Calculated properties

According to GGA-PBEsol, (In, H) co-doped anatase TiO2 (2 In_Ti + 2 H_i in 8 f.u.) (lowest-energy configuration found, zero stress, space group P1, axes of the ideal anatase cell with a ≤ b) (remark: the same calculation in r2SCAN+rVV10 missed its lab check) has a soft-mode frequency along a of 148 cm-1, a soft-mode frequency along b of 60 cm-1, a soft-mode frequency along c of 203 cm-1, a soft-mode share of the ionic permittivity along a of 0.12, a soft-mode share of the ionic permittivity along b of 0.12 and a soft-mode share of the ionic permittivity along c of 0.17.

At the r2SCAN+rVV10 level, SrTiO3 perovskite (I4cm phase, (001) film, biaxial strain of -1%, a ≤ b in pseudocubic notation) (remark: this method missed its lab check; functionals disagree on how polar it is; the cell is polar, so this may be a frozen ferroelectric's response; r2SCAN+rVV10 missed a lab check of how strain shifts anatase's soft mode; omits the quantum motion that keeps real SrTiO3 non-polar) shows a soft-mode frequency along a of 108 cm-1, a soft-mode frequency along b of 108 cm-1, a soft-mode frequency along c of 113 cm-1, a soft-mode share of the ionic permittivity along a of 0.89, a soft-mode share of the ionic permittivity along b of 0.89 and a soft-mode share of the ionic permittivity along c of 0.29.

At the r2SCAN+rVV10 level, (Al + Sb)-doped rutile TiO2 (16-f.u. cell, Ti sites substituted with 1 Al and 1 Sb) (lowest arrangement found, stress-free, space group Fmm2, the ideal rutile cell's axes a ≤ b) (remark: this method missed its lab check; the cell is polar, so this may be a frozen ferroelectric's response; undoped rutile TiO2 comes out much too soft) shows a soft-mode frequency along a of 68 cm-1, a soft-mode frequency along b of 68 cm-1, a soft-mode frequency along c of 79 cm-1, a soft-mode share of the ionic permittivity along a of 0.21, a soft-mode share of the ionic permittivity along b of 0.21 and a soft-mode share of the ionic permittivity along c of 0.21.

According to DFT-LDA, r-TiO2 (rutile phase) ((101) film strained 50% of the way to the lattice of SnO2, space group P1, the ideal rutile cell's axes) (remark: the same calculation in r2SCAN+rVV10 missed its lab check; its symmetry isn't settled; r2SCAN+rVV10 missed a lab check of how strain shifts anatase's soft mode; undoped rutile TiO2 comes out much too soft) has a soft-mode frequency along a of 67 cm-1, a soft-mode frequency along b of 79 cm-1, a soft-mode frequency along c of 67 cm-1, a soft-mode share of the ionic permittivity along a of 0.67, a soft-mode share of the ionic permittivity along b of 0.30 and a soft-mode share of the ionic permittivity along c of 0.85.

According to DFT-LDA, a (111) superlattice of perovskite SrTiO3 and LaAlO3 (3 and 1 cation planes in turn, stress-free, space group P1, pseudocubic axes a ≤ b ≤ c) (remark: the same calculation in r2SCAN+rVV10 missed its lab check; the cell is polar, so this may be a frozen ferroelectric's response; omits the quantum motion that keeps real SrTiO3 non-polar) has a soft-mode frequency along a of 159 cm-1, a soft-mode frequency along b of 37 cm-1, a soft-mode frequency along c of 176 cm-1, a soft-mode share of the ionic permittivity along a of 0.26, a soft-mode share of the ionic permittivity along b of 0.16 and a soft-mode share of the ionic permittivity along c of 0.32.

According to r2SCAN+rVV10, a (001)-oriented anatase TiO2/SiO2 superlattice (2/2 periodicity in cation planes, stress-free P21/m structure, ideal anatase frame with a ≤ b) (remark: this method missed its lab check) has a soft-mode frequency along a of 423 cm-1, a soft-mode frequency along b of 426 cm-1, a soft-mode frequency along c of 502 cm-1, a soft-mode share of the ionic permittivity along a of 0.23, a soft-mode share of the ionic permittivity along b of 0.56 and a soft-mode share of the ionic permittivity along c of 0.73.

According to r2SCAN+rVV10, rutile TiO2 ((100) film at 0% biaxial strain, space group P42/mnm, the ideal rutile cell's axes) (remark: this method missed its lab check; r2SCAN+rVV10 missed a lab check of how strain shifts anatase's soft mode; undoped rutile TiO2 comes out much too soft) has a soft-mode frequency along a of 111 cm-1, a soft-mode frequency along b of 111 cm-1, a soft-mode frequency along c of 106 cm-1, a soft-mode share of the ionic permittivity along a of 0.99, a soft-mode share of the ionic permittivity along b of 0.99 and a soft-mode share of the ionic permittivity along c of 1.

At the DFT-LDA level, anatase-type TiO2 doped with 2 Ti-site Ta and 2 O-site N per 8 formula units (lowest-energy configuration found, zero stress, space group P2221, axes of the ideal anatase cell with a ≤ b) (remark: the same calculation in r2SCAN+rVV10 missed its lab check) shows a soft-mode frequency along a of 234 cm-1, a soft-mode frequency along b of 234 cm-1, a soft-mode frequency along c of 344 cm-1, a soft-mode share of the ionic permittivity along a of 0.32, a soft-mode share of the ionic permittivity along b of 0.32 and a soft-mode share of the ionic permittivity along c of 0.59.

According to DFT-LDA, a rutile cell of 16 TiO2 formula units with 2 Ti replaced with Bi and 1 O atom removed (lowest-energy configuration in the search, zero-stress geometry, symmetry Cm, a ≤ b along the parent rutile axes) (remark: the same calculation in r2SCAN+rVV10 missed its lab check; the rutile cell can't hold a distortion that may lower it; the cell is polar, so this may be a frozen ferroelectric's response; undoped rutile TiO2 comes out much too soft) has a soft-mode frequency along a of 50 cm-1, a soft-mode frequency along b of 50 cm-1, a soft-mode frequency along c of 50 cm-1, a soft-mode share of the ionic permittivity along a of 0.18, a soft-mode share of the ionic permittivity along b of 0.18 and a soft-mode share of the ionic permittivity along c of 0.41.

According to r2SCAN+rVV10, perovskite BaTiO3 with 1 Al for Ti and 1 F for O in 8 formula units (lowest arrangement found, stress-free, space group Cm, pseudocubic axes a ≤ b ≤ c) (remark: this method missed its lab check; the cell is polar, so this may be a frozen ferroelectric's response) has a soft-mode frequency along a of 94 cm-1, a soft-mode frequency along b of 94 cm-1, a soft-mode frequency along c of 166 cm-1, a soft-mode share of the ionic permittivity along a of 0.21, a soft-mode share of the ionic permittivity along b of 0.21 and a soft-mode share of the ionic permittivity along c of 0.12.

At the GGA-PBEsol level, a perovskite BaTiO3 supercell of 8 formula units with 1 Ti replaced by Y and another 1 by Nb (lowest-energy configuration found, zero stress, space group Cm, pseudocubic axes with a ≤ b ≤ c) (remark: the same calculation in r2SCAN+rVV10 missed its lab check; the cell is polar, so this may be a frozen ferroelectric's response) shows a soft-mode frequency along a of 130 cm-1, a soft-mode frequency along b of 130 cm-1, a soft-mode frequency along c of 134 cm-1, a soft-mode share of the ionic permittivity along a of 0.18, a soft-mode share of the ionic permittivity along b of 0.18 and a soft-mode share of the ionic permittivity along c of 0.15.

According to GGA-PBEsol, (Al + Ta)-doped rutile TiO2 (8-f.u. cell, Ti sites substituted with 1 Al and 1 Ta) (most stable configuration found, (001)-oriented film, +2% in-plane biaxial strain, Cm symmetry, axes of the ideal rutile cell, a ≤ b) (remark: the same calculation in r2SCAN+rVV10 missed its lab check; the cell is polar, so this may be a frozen ferroelectric's response; r2SCAN+rVV10 missed a lab check of how strain shifts anatase's soft mode; undoped rutile TiO2 comes out much too soft) has a soft-mode frequency along a of 22 cm-1, a soft-mode frequency along b of 22 cm-1, a soft-mode frequency along c of 104 cm-1, a soft-mode share of the ionic permittivity along a of 0.65, a soft-mode share of the ionic permittivity along b of 0.65 and a soft-mode share of the ionic permittivity along c of 0.12.

At the r2SCAN+rVV10 level, a (101) superlattice of rutile TiO2 and SiO2 (2 and 1 cation planes in turn, stress-free, space group P21/c, the ideal rutile cell's axes) (remark: this method missed its lab check; undoped rutile TiO2 comes out much too soft) shows a soft-mode frequency along a of 186 cm-1, a soft-mode frequency along b of 205 cm-1, a soft-mode frequency along c of 225 cm-1, a soft-mode share of the ionic permittivity along a of 0.25, a soft-mode share of the ionic permittivity along b of 0.66 and a soft-mode share of the ionic permittivity along c of 0.46.

At the DFT-LDA level, perovskite-type SrTiO3 in which cerium replaces 1 of the titanium atoms in 8 formula units (stress-free, space group R3, pseudocubic axes a ≤ b ≤ c) (remark: the same calculation in r2SCAN+rVV10 missed its lab check; the cell is polar, so this may be a frozen ferroelectric's response; omits the quantum motion that keeps real SrTiO3 non-polar) shows a soft-mode frequency along a of 167 cm-1, a soft-mode frequency along b of 167 cm-1, a soft-mode frequency along c of 167 cm-1, a soft-mode share of the ionic permittivity along a of 0.12, a soft-mode share of the ionic permittivity along b of 0.12 and a soft-mode share of the ionic permittivity along c of 0.12.

At the DFT-LDA level, perovskite SrTiO3 with 2 substitutional Sc_Ti and 1 V_O in 4 formula units (lowest-energy configuration found, zero stress, space group Cm, pseudocubic axes with a ≤ b ≤ c) (remark: the same calculation in r2SCAN+rVV10 missed its lab check; the cell is polar, so this may be a frozen ferroelectric's response; omits the quantum motion that keeps real SrTiO3 non-polar) shows a soft-mode frequency along a of 176 cm-1, a soft-mode frequency along b of 73 cm-1, a soft-mode frequency along c of 116 cm-1, a soft-mode share of the ionic permittivity along a of 0.25, a soft-mode share of the ionic permittivity along b of 0.11 and a soft-mode share of the ionic permittivity along c of 0.23.

At the DFT-LDA level, (Al, Li) co-doped anatase TiO2 (1 Al_Ti + 1 Li_i in 16 f.u.) (lowest-energy configuration found, zero stress, space group C2, axes of the ideal anatase cell with a ≤ b) (remark: the same calculation in r2SCAN+rVV10 missed its lab check) shows a soft-mode frequency along a of 248 cm-1, a soft-mode frequency along b of 248 cm-1, a soft-mode frequency along c of 92 cm-1, a soft-mode share of the ionic permittivity along a of 0.20, a soft-mode share of the ionic permittivity along b of 0.20 and a soft-mode share of the ionic permittivity along c of 0.11.